Computed values

CuAl2 (space group I4/mcm), interstitial I, lowest-energy site, I coordinated by 8 Al and 4 Cu, host Al pushed off lattice sites by DFT (r2SCAN) -> I LVM energy (lowest of 3 modes, fixed host) 17 meV, ħω_2 of I in the frozen host (ω1 ≤ ω2 ≤ ω3) 19 meV, highest vibrational mode energy ħω of I (host atoms fixed) 19 meV